Within GGA-PBEsol, tetragonal Mg₂WPd₉ in P4/mmm is found to have a density of states within about 0.4 eV of the Fermi level of 0.677 states/eV per atom.

Within HSE, the point defect V_Sb⁰ (site 1 of 5) in triclinic In₂Al₄PSb₅ in P1 (24 atoms per supercell) is found to have a theoretical widest gap near the Fermi level of 0.402 eV and a theoretical gap between filled and empty levels of 0.000 eV.

rhombohedral Zr₂WVC₄(112̄0) surface in R3m (film thickness 7.9 Å) was studied in HSE (remark: doubtful: it includes the strain energy of another functional's geometry), where its surface energy equals 2.8 J/m².

The point defect B_N⁰ in cubic NaSr₄B₃N₆ in Im3̄m (28 atoms per supercell) was studied in DD-RSH-CAM, where its theoretical widest gap near the Fermi level equals 2.793 eV, its theoretical gap between filled and empty levels equals 2.793 eV, its net spin moment of the cell equals 2 μB and its largest spin moment on one atom equals 0.322 μB.

Within GGA-PBEsol, the point defect V_Zn⁰ (site 1 of 3) in orthorhombic Zr₂Zn₃Ga₃ in Pmmm (32-atom host supercell, chemical potentials taken from the elemental phases) is found to have a formation energy of 1.7 eV.

PtAg5 in P-62m was studied in HSE, where its theoretical band gap equals 0.0 eV.

Within r²SCAN, trigonal Sr₂Ag₆In(112̄0) surface in P3̄m1 (film thickness 12.3 Å) is found to have a density of states within about 0.2 eV of the Fermi level of 0.424 states/eV per atom.

The point defect Cl_O in monoclinic CaOF in C2/m (substitution level 1/8) was studied in AM05, where its net spin moment of the cell equals 1 μB and its largest spin moment on one atom equals 0.598 μB.

Mg11AuZn2Ga2 in P1 (close pair) was studied in HSE (remark: doubtful: it includes the strain energy of another functional's geometry), where its interaction energy of the pair (negative for attraction) equals -0.195 eV.

Within r²SCAN, the (100) surface of Ga2O3 in Pbcn (7.4 Å film) is found to have an ionization energy of 6.8 eV.

Within r²SCAN, tetragonal Cs₂PdF₄ in P4/mmm is found to have a lattice constant a of 6.564 Å and a lattice constant c of 3.978 Å.

Within HSE, a neutral Pd-on-Au antisite (7-fold site) in Ba6PdAu2Ag in R3 (30-atom cell, from the pure elements) (remark: doubtful: it includes the strain energy of another functional's geometry) is found to have a formation energy of 0.1 eV.

tetragonal Ti₄CuBi₂(101) surface in I4/mcm (film thickness 8.7 Å) was studied in DFT-LDA, where its theoretical band gap equals 0.0 eV.

The point defect Nᵢ⁰ in tetragonal RhPt₂Zn₄ in I4/mmm (28-atom host supercell, chemical potentials taken from the elemental phases) was studied in r2SCAN+D3(BJ), where its formation energy equals 2.4 eV.

Within r2SCAN+rVV10, the point defect As_O in LN-type ZnTiO₃ (substitution level 1/24) is found to have a net spin moment of the cell of 1 μB and a largest spin moment on one atom of 0.332 μB.

Within HSE, monoclinic ordered Y₂NiSi₁.₅Ge₀.₅ in Cm is found to have a magnetic moment of 0.1 μB per atom.